| formula | system | method | remark | ¹⁷O C_Q [MHz] |
|---|---|---|---|---|
| indium gallium oxide (amorphous, 1 In per 2 Ga) | O atom (bonded to 3 Ga; 3.38 Å from the defect) at interstitial H (charge +1; as a hydroxyl; nearest metals Ga at 2.3 Å, In at 2.5 Å, Ga at 2.7 Å, Ga at 2.8 Å and In at 3.1 Å) | HSE06 on r²SCAN geometries | such values missed their lab check; a learned potential made the glass; the sign means little, as η is near 1 | 4.80 |
| InGaZnO$_{4}$ quenched into the amorphous state at 270 K ps⁻¹ | O atom (bonded to 2 In, 1 Ga and 1 Zn at 1.92 to 2.24 Å), no defects, quench #7 | HSE06 on r²SCAN geometries | such values missed their lab check; a learned potential made the glass | 1.95 |
| amorphous multicomponent oxide with In, Ga and Zn cations in a mole ratio of 3:1:2 | O atom (bonded to 2 In and 2 Zn; 3.52 Å from the defect) at an O vacancy holding one H (charge -1; as H on metal; the missing O was bonded to 3 In; nearest metals In at 1.5 Å, In at 2.2 Å, Ga at 2.5 Å, In at 2.7 Å and In at 3.5 Å) | HSE06 on r²SCAN geometries | such values missed their lab check; a learned potential made the glass; it may ionize in a larger cell; metals trap two of the electrons, and in HSE06 such forms are almost never as stable as charge +1; includes a lasting rearrangement of the glass | 2.79 |
| amorphous multicomponent oxide with In, Ga and Zn cations in a mole ratio of 3:1:1 | O atom (bonded to 2 In and 2 Ga; 2.96 Å from the defect) at interstitial H (charge -1; as a hydroxyl; nearest metals Ga at 2.5 Å, In at 2.7 Å, In at 3.0 Å, In at 3.0 Å and In at 3.3 Å) | LAK on r²SCAN geometries | such values missed their lab check; a learned potential made the glass; it may ionize in a larger cell; metals trap two of the electrons, and in HSE06 such forms are almost never as stable as charge +1; includes a lasting rearrangement of the glass | 3.33 |